Calculated properties

CaInAlSe4 (space group I-4), +1% biaxial strain in the (100) plane / hybrid DFT (HSE06) / theoretical band gap 3.21 eV
Co2VSi2 (space group #139), on the lattice of Co2ZrSi2 / hybrid DFT (HSE06) / theoretical band gap 0.00 eV
CrOBrCl3 (space group P1), on the lattice of MoOBrCl3 / PBEsol+DMFT / theoretical band gap 0.00 eV
CH4 (space group #217) / rev-vdW-DF2 / theoretical band gap 7.69 eV